First-principles data

With r2SCAN+rVV10, we obtain for polar orthorhombic (Pca21) ZrO2 with Ge on 6.25% of the cation sites ((111) film at 0% biaxial strain, one quasi-random Zr30Ge2O64 cell) a Bader charge of Ge (average) of 2.52 e, a Bader charge of Zr (average) of 2.69 e and a Bader charge of O (average) of -1.34 e.
Calculations on Hf₀.₅Zr₀.₅O₂ in the antipolar Pbca structure with a cation-site Ge doping level of 6.25% (in-plane cell vectors of the polar phase's (001) plane scaled by +3% biaxial strain, own orientation of lowest energy, one special quasi-random Hf₁₅Zr₁₅Ge₂O₆₄ cell) with r2SCAN+rVV10 yield a Bader charge of Ge (average) of 2.45 e, a Bader charge of Hf (average) of 2.73 e, a Bader charge of Zr (average) of 2.69 e and a Bader charge of O (average) of -1.35 e.